DFT results

Zn2SiGeP4 (space group I-4) by PBE -> calculated energy gap 1.16 eV
LiAgCO3 (space group P21, no. 4) by SevenNet-0 (machine-learned potential) -> isotropic shear modulus μ (Hill approximation) 13.60 GPa, Young's modulus (Voigt–Reuss–Hill average) 35.61 GPa, frequency of the highest optical mode at Γ in the computed cell 1515 cm⁻¹, ν_H 0.309, polycrystalline longitudinal sound velocity 3.531 km/s, transverse sound velocity v_t of the polycrystalline aggregate 1.857 km/s
CsCdBr3(10-10) surface (space group P63/mmc, no. 194), 6.6 Å film by revTPSS -> IP 5.81 eV
CoC2N2S2 (space group C2/m, no. 12), free-standing 2D crystal, 3 layers by r2SCANh (remark: doubtful) -> E_vac − E_CBM 4.39 eV
IrCo2Ni, (100) film, about 10 Å thick ({100} on the underlying tetragonal axes) by r²SCAN -> average DOS within approximately ±0.2 eV of the Fermi level 0.971 states/eV per atom, spin polarization ratio near the Fermi energy -46.81 %, highest spin magnetic moment among all atomic sites 2.089 Bohr magnetons
Ba3SrBiSb (space group Imm2, no. 44) by SevenNet-0 (machine-learned potential) -> enthalpy of formation -0.92 eV atom⁻¹
CaAl2Si2 (space group P-3m1) by PBE -> average DOS within approximately ±0.2 eV of the Fermi level 0.131 states/eV per atom
Hf2TiCN2 (space group P3m1, no. 156) by SevenNet-0 (machine-learned potential) -> bulk modulus B 249 GPa
CsLiCl2 (space group P4/nmm, no. 129) by HSE06 -> calculated energy gap 6.54 eV
Lu3In2N5 (space group C2/m, no. 12), neutral N vacancy (site 3 of 3), 30-atom cell, from the pure elements by PBE (remark: doubtful: it includes the strain energy of another functional's geometry) -> formation energy 2.73 eV
LaTaO4 (space group C2/c), (010) surface, 17.1 Å film by LDA -> IP 7.19 eV
zinc-blende GaSb (space group F-43m), (110) surface, 17.6 Å film by PBE -> ⟨d_NN⟩ 2.682 Å, film thickness measured between the outermost atomic centers 15.93 Å, shortest interatomic distance d_min 2.662 Å
CoAgAl4 (space group R-3m) by SevenNet-l3i5 (machine-learned potential) -> stiffness matrix element C44 25.44 GPa
antifluorite Li2Se(1 1 1) surface (space group Fm-3m, no. 225), 10.3 Å film by r²SCAN -> E_vac − E_CBM 1.00 eV
GaAlPSb (space group Pmm2, no. 25), neutral interstitial Cu atom, 32-atom cell, from the pure elements by PET-OMat-S (machine-learned potential) -> formation energy 1.21 eV
Ge-III(0 0 1) surface, 5.3 Å film, hydrogen-capped by HSE06@PBE -> IP 5.60 eV
Sn3SiGe2C6 (space group Cm, no. 8) by PBE -> length of lattice vector a 5.898 Å, lattice parameter b 10.22 Å, c-axis length 5.914 Å, volumetric mass density 5.943 g/cm³, ⟨d_NN⟩ 1.994 Å, interaxial angle β in the conventional cell 109.4 degrees
InGaPSb (space group P3m1, no. 156), under +2% of biaxial strain in the (0001) plane (on the ordered crystal's own axes) by r2SCAN+rVV10+SOC -> average DOS within approximately ±0.4 eV of the Fermi level 0.127 states/eV per atom
PdAg2ZnAl4(0 1 0) surface (space group Amm2, no. 38), 5.9 Å film by PBEsol -> γ_surf 0.95 J m-2
W2MoSi6 (space group C222, no. 21) by PBEsol -> length of lattice vector a 4.572 Å, lattice parameter b 7.927 Å, c-axis length 6.588 Å, volumetric mass density 8.793 g/cm³, ⟨d_NN⟩ 2.554 Å, shortest interatomic distance d_min 2.547 Å
NbMoSe4 (space group Pmmn, no. 59), free-standing 2D crystal, 1 layer by LDA -> WF 5.86 eV
HfZr2N3 (space group Pmmn), Ti substituting for Hf, 1 in 4 by PET-OMat-S (machine-learned potential) -> ΔE_sub 0.31 eV
TlSbTe2 (space group R-3m), (11-20) surface, 9.0 Å film by PBE -> γ_surf 0.18 J m-2
Al, thin (311)-oriented layer, about 11 Å thick, with Ti for the outermost Al by optB86b-vdW (remark: doubtful) -> average DOS within approximately ±0.2 eV of the Fermi level 0.901 states/eV per atom